At the GGA-PBE level, a (001) slab of β-Ga2O3 [C2/m, #12] (17.1 Å thick layer) shows an electron affinity of 5.8 eV. Experiment gives Ga2O3 (C2/m) an electron affinity of 4 eV (approximate). At the PBE+D3(BJ) level, a 2D sheet of ordered Sn0.5Ge0.5S2 [P2/m, #10] (1-layer) shows an electron affinity of 5.5 eV.